vacancy-ordered double perovskite Cs2TeBr6, +0.75% [001] uniaxial strain by DFT (PBEsol) => mean electron mass 0.39 m_e
Bi2AuK2Cs3 [R-3m, no. 166], +5.4% [0001]/[11-20] shear strain by DFT (r2SCAN) => mean electron mass 0.18 m_e
TlSbF4 [C2, no. 5] by mBJ => mean electron mass 1.11 m_e
Al4GaAs5 [I-4m2, no. 119], +1% [110] uniaxial strain by r2SCAN+rVV10 (remark: doubtful) => mean electron mass 0.32 m_e
AlIrTaLi [F-43m, no. 216] by DFT (r2SCAN) => mean electron mass 0.33 m_e
AlNiTlF6 [P312, no. 149] by hybrid DFT (HSE06) => mean electron mass 4.63 m_e
Cu2MgSiSSe3 [Cm, no. 8] by MS2 => mean electron mass 0.18 m_e
C32H22Br2O2 [P-1, no. 2], at 2 gigapascals by HISS (remark: doubtful) => mean electron mass 2.65 m_e
Zn4PbS3Se2 [I-4m2, no. 119] by DFT (PBEsol) => mean electron mass 0.60 m_e
ScYO3 [Pmn21, no. 31] by hybrid DFT (HSE06) => mean electron mass 0.68 m_e
AgC2N3 [Pnma] by DFT (r2SCAN) (remark: doubtful) => mean electron mass 0.72 m_e
BePb3Te3S [R3m] by TASK => mean electron mass 1.06 m_e
Nb2Li2Se3S [P3m1, no. 156] by WC => mean electron mass 0.50 m_e
C4H2N4S4 [C2/c, no. 15], at 1.5 gigapascals by DFT (LDA) (remark: doubtful) => mean electron mass 2.23 m_e
Bi2Ba5OS [P4/mmm, no. 123] by TASK => mean electron mass 0.31 m_e
ScB4Sb5 [I-4, no. 82] by DFT (r2SCAN) => mean electron mass 0.82 m_e